Simulation summary

According to DFT (r2SCAN), a tellurium substitutional complexed with the vacancy in germanium-I (in the lowest-energy configuration along its migration path) (remark: this method missed its lab check) has a relaxation volume in charge state -2 with the Fermi level at the valence band maximum of -5.7 Å³ and a relaxation volume in charge state -2 with the Fermi level at the conduction band minimum of -20.6 Å³.
At the HSE06 ΔSCF on r2SCAN geometries level, a Zn atom (neighbours O at 1.90, 1.94, 2.02, 2.30 and 2.39 Å; nearest metal In at 2.80 Å; 2.41 Å from the defect) at an O vacancy (charge +2; the missing O was bonded to 1 In, 1 Ga and 1 Zn; nearest metals In at 2.4 Å, Zn at 2.4 Å, Ga at 3.2 Å, Ga at 3.3 Å and In at 3.4 Å) in In-Ga-Zn oxide (amorphous, 1:3:2 metal atomic ratio) (remark: not checked against measurements; a learned potential made the glass; includes a lasting rearrangement of the glass; without the cell's charged background, about 0.2 eV higher per unit of positive charge) shows a Zn 2p BE shift vs. mean Zn BE of the defect-free film of 0.44 eV.
At the ωB97M-V//ωB97X-D3(BJ) level, the gas-phase reaction Ru(C2H5)Cp(CO)2 + B(OH)(OSiH3)2 → Ru(OB(OSiH3)2)Cp(CO)2 + C2H6 (second reactant: a molecular model of boron's hydroxyl; surface modeled: silica) (remark: not checked against measurements) shows an enthalpy of the singlet transition state for step 2 of 2 relative to the separated reactants at 298 K of 136.5 kJ mol⁻¹.
At the r2SCAN+rVV10 level, an O atom (in Cl3H2Hf2O3; bonded to H and Hf; accepting an H bond from O) of the adsorbed product of the step Hf-O-H* + HfCl4 → Hf-O-HfCl3* + HCl (earlier: HfCl4 binds at O-H and loses Cl as HCl, then H2O replaces the grafted group's Cl with OH, releasing HCl (three times)) on α-cristobalite SiO2(101) with 4.9 single silanols per nm² (coverage 0.61 per nm²) (remark: the product may have lower forms) shows an oxygen–hydrogen bond length of 0.96 Å, an oxygen–hafnium bond length of 1.96 Å, a H···A hydrogen-bond length (accepted from O) of 1.90 Å and a height above the topmost non-hydrogen atom of the adsorbate-free surface of 1.7 Å.